We ran r2SCAN+rVV10//rev-vdW-DF2 on the dissociation of adsorbed AlH2(N(CH3)2) into adsorbed AlH2 and adsorbed N(CH3)2 on Mo(110) (remark: this method puts whole depositions too far uphill) and found that its energy of reaction with all species adsorbed separately is 0.04 eV.
When the reaction Mo(MeCp)(CO)2(NO) → Mo(MeCp)(CO)(NO)* + CO* (Mo(MeCp)(CO)2(NO) = dicarbonyl(methylcyclopentadienyl)(nitrosyl)molybdenum) on clean Ru(0001) surface (lateral cell area: 1.01 nm²) is calculated with rev-vdW-DF2//r2SCAN+rVV10 (remark: not checked against measurements), the reaction energy to the adsorbed products relative to the separated reactants (annealed surface) is -4.68 eV.